PBEsol ΔSCF on r2SCAN+rVV10 geometries run on surface-hydroxylated m-HfO₂(001) (7.6 OH_br/nm²), F atom (bonded to 2 Hf of the surface) of reacted MoF6 (split into F5MoO (with O from the slab, on Hf) and F (on Hf)), coverage 0.95 per nm² (remark: not checked against measurements; other products may be lower) finished: core-level F 1s binding-energy shift (relative to F bonded to Mo in gaseous MoF6) = -2.57 eV